{"compound": "MoPt5Cu4", "space_group": "P4/mmm", "method": "GGA-PBEsol", "calculated energy band gap [eV]": 0.0}
{"compound": "MnFeCo2Ni4", "space_group": "#115", "system": "lithium dopant on a manganese site (Li_Mn), sublattice concentration 1/4", "method": "GGA-PBEsol", "energy of substitution [eV]": 0.5}
{"compound": "Nb2Mo6CN7", "space_group": "P3m1", "method": "GGA-PBEsol", "density of electronic states g(E) within roughly 0.4 eV on either side of the Fermi level [states/eV per atom]": 0.325, "G_VRH [GPa]": 246.9, "Young's modulus E in the Hill approximation [GPa]": 605.4, "single-crystal elastic constant C11 [GPa]": 642.4, "single-crystal elastic constant C12 [GPa]": 197.1, "single-crystal elastic constant C13 [GPa]": 210.6}
{"compound": "CaCo3V4O12", "space_group": "#204", "system": "chlorine dopant on an oxygen site (Cl_O), sublattice concentration 1/24", "method": "r²SCAN", "remark": "doubtful: the cells may differ in a second way, such as a distortion that only some of them made, so their differences needn't come from the stated change", "spin polarization P close to the Fermi level [%]": 49.51, "net spin magnetization integrated over the cell [μB]": 23, "largest atomic spin magnetic moment [μB]": 2.583}
{"compound": "PdGeSe4", "system": "neutral Ge vacancy in a sheet, 36-atom cell", "method": "r²SCAN", "separation of the outermost nuclei along the surface normal [Å]": 3.149, "avg. 1NN radial relaxation around the defect (+ outward, − inward) [Å]": -0.329, "maximum change in position of a host atom [Å]": 1.214}
{"compound": "Na2LiTlCl6", "space_group": "R3", "system": "neutral Tl vacancy, 40-atom cell, from the pure elements", "method": "HSE06", "remark": "doubtful: it includes the strain energy of another functional's geometry", "ΔE_f [eV]": 5.7}
{"compound": "Y4CSeS2", "space_group": "#10", "system": "bromine dopant on a sulfur site (Br_S) (site 2 of 2), sublattice concentration 1/8", "method": "r²SCAN", "lattice constant a [Å]": 6.731, "unit cell dimension b [Å]": 3.840, "c [Å]": 6.905, "mean distance between the dopant and its 6 nearest neighbours [Å]": 3.103, "per-atom volume change ΔV/V_0 [%]": 1.209}
{"compound": "CaO3", "space_group": "Aea2", "method": "r²SCAN", "volume per atom [Å3/atom]": 12}